Computed values

## tetragonal ordered CdTe0.8S0.2 in #82, temperature: 300
r²SCAN+rVV10 results
lattice thermal conductivity in its best direction at 300 K by the Boltzmann equation in r2SCAN: 3.75 W/(m K)
mean lattice thermal conductivity with one isotope of each element at 300 K by the Boltzmann equation in r2SCAN: 3.57 W/(m K)
share of the heat-carrying phonons' scattering that is by four-phonon collisions at 300 K by the Boltzmann equation in r2SCAN: 27.5 %
free path beyond which half of the heat is carried at 300 K by the Boltzmann equation in r2SCAN: 183.0 nm
lattice thermal conductivity along a at 300 K by the Boltzmann equation in r2SCAN: 3.75 W/(m K)
lattice thermal conductivity along b at 300 K by the Boltzmann equation in r2SCAN: 3.75 W/(m K)

## tetragonal ordered Mg0.5Cd0.5Te in #122, temperature: 300
r²SCAN+rVV10 results
lattice thermal conductivity in its best direction at 300 K by the Boltzmann equation in r2SCAN: 4.53 W/(m K)
mean lattice thermal conductivity with one isotope of each element at 300 K by the Boltzmann equation in r2SCAN: 4.60 W/(m K)
share of the heat-carrying phonons' scattering that is by four-phonon collisions at 300 K by the Boltzmann equation in r2SCAN: 22.1 %
free path beyond which half of the heat is carried at 300 K by the Boltzmann equation in r2SCAN: 193.3 nm
lattice thermal conductivity along a at 300 K by the Boltzmann equation in r2SCAN: 4.53 W/(m K)
lattice thermal conductivity along b at 300 K by the Boltzmann equation in r2SCAN: 4.53 W/(m K)

## trigonal InSiTe3 in #162
r²SCAN+rVV10 results
lattice thermal conductivity in its best direction at 300 K by the Boltzmann equation in r2SCAN: 2.47 W/(m K)

## rhombohedral GeSiO3 in #148
r²SCAN+rVV10 results
lattice thermal conductivity in its best direction at 300 K by the Boltzmann equation in r2SCAN: 28.16 W/(m K)

## CaAs2O6 in P-31m
r²SCAN results
lattice thermal conductivity in its best direction at 300 K by the Boltzmann equation in r2SCAN: 21.76 W/(m K)

## rhombohedral ZnGaAsTe in #160
r²SCAN+rVV10 results
lattice thermal conductivity in its best direction at 300 K by the Boltzmann equation in r2SCAN: 18.03 W/(m K)

## trigonal MgZnSeS in #156
r²SCAN+rVV10 results
lattice thermal conductivity in its best direction at 300 K by the Boltzmann equation in r2SCAN: 18.90 W/(m K)

## ZnIn2Te4 in I-4
r²SCAN+rVV10 results
lattice thermal conductivity in its best direction at 300 K by the Boltzmann equation in r2SCAN: 3.60 W/(m K)
share of the lattice thermal conductivity in r2SCAN with dispersion forces at 300 K that is left in grains of 50 nm: 46.4 %

## monoclinic Mg2BN2Br in #15
r²SCAN results
lattice thermal conductivity in its best direction at 300 K by the Boltzmann equation in r2SCAN: 4.79 W/(m K)

## tetragonal Zn2ZrO4 in #95
r²SCAN results
lattice thermal conductivity in its best direction at 300 K by the Boltzmann equation in r2SCAN: 3.91 W/(m K)

## rhombohedral ZnAlAsSe in #160
r²SCAN results
lattice thermal conductivity in its best direction at 300 K by the Boltzmann equation in r2SCAN: 19.25 W/(m K)

## hexagonal BaGa(BO3)F2 in #190
r²SCAN results
lattice thermal conductivity in its best direction at 300 K by the Boltzmann equation in r2SCAN: 2.56 W/(m K)